Calculated properties

Compound, Symmetry, System, Method, Remark, Result
triclinic SrAs₂S₄, "P1, #1", -, MS-PBEl, -, formation energy -0.69 eV/atom
orthorhombic InAl₃P₃As, "Pmm2, #25", under biaxial strain of +1.5% in the (001) plane, r²SCAN+D3(BJ), without LO-TO splitting, highest Γ-point phonon frequency 442 cm^-1
rhombohedral BaIr, "R3̄m, #166", P = 6 GPa, HSE06 hybrid DFT, -, DOS near E_F (about ±0.2 eV) 0.439 states/eV per atom; highest spin moment of any atom 0.085 μ_B
tetragonal MgAgCu, "P4/nmm, #129", -, r2SCAN meta-GGA, -, formation energy -0.07 eV/atom
orthorhombic Rb₃NaH₄Po₄, "Imm2, #44", -, DFT (PBEsol), without LO-TO splitting, highest Γ-point phonon frequency 3961 cm^-1
CuNiO2, C2/m, +0.5% biaxial strain in the (001) plane, DFT (PBEsol), -, lowest Γ-point phonon frequency excluding acoustic modes (imaginary reported as negative) 126.8 cm^-1
Zr4TiZn, P4/mmm, -, HSE06 hybrid DFT, doubtful: it includes the strain energy of another functional's geometry, formation energy -0.02 eV/atom
Na2MnSnCl6, R3, -, DFT (PBEsol), -, harmonic average of the effective mass of holes over crystal directions 0.748 mₑ; VRH shear modulus G 10.64 GPa; isotropic Young's modulus in the Voigt–Reuss–Hill (VRH) scheme 28.56 GPa; elastic stiffness constant C11 43.70 GPa; elastic stiffness constant C12 23.32 GPa; elastic stiffness constant C13 24.28 GPa